{"compound": "Pd₆AlBi", "space_group": "P4/mmm", "method": "r²SCAN", "computed band gap including spin-orbit coupling [eV]": 0.00}
{"compound": "Sr₂Au₂Bi", "space_group": "Immm", "method": "r²SCAN+rVV10", "intraband plasma frequency [eV]": 4.50, "RMS Fermi velocity [×10⁵ m/s]": 7.61, "product of electrical resistivity ρ and carrier mean free path λ [×10⁻¹⁶ Ω m²]": 20.3, "minimum plasma energy ħω_p [eV]": 2.95, "maximum plasma energy ħω_p [eV]": 5.71, "best-axis ρλ [×10⁻¹⁶ Ω m²]": 14.6}
{"compound": "ScCr6P4", "space_group": "P-6m2", "method": "r²SCAN", "Sc 3d orbital occupancy per atom": 1.9, "centre of gravity of the occupied Sc 3d states with respect to the Fermi energy [eV]": -3.05, "Cr 3d orbital occupancy per atom": 5.1, "centre of gravity of the occupied Cr 3d states with respect to the Fermi energy [eV]": -2.44, "P 3p orbital occupancy per atom": 3.9, "centre of gravity of the occupied P 3p states with respect to the Fermi energy [eV]": -4.64}
{"compound": "Ba₂Zn₃In₂", "space_group": "C2/m", "method": "r²SCAN", "DOS at the Fermi level [per eV per atom]": 0.74}
{"compound": "SrSbAs", "space_group": "Pm", "method": "r²SCAN+rVV10", "wavelength of the dip in reflectivity [nm]": 540, "R at the reflectance dip [%]": 39}
{"compound": "V3C2As", "space_group": "P63/mmc", "method": "r²SCAN", "cell volume per atom [Å3/atom]": 10.8}
{"compound": "KBiNiBr₆", "space_group": "P312", "method": "r²SCAN+U+rVV10", "separation of the two highest valence bands in the VBM spin channel [eV]": 0.01}
{"compound": "Pd₂PtSi", "space_group": "Fmmm", "method": "r²SCAN", "silicon electric field gradient (Vzz) [×10²¹ V/m²]": -3.16, "EFG asymmetry parameter η at the Si site": 0.20}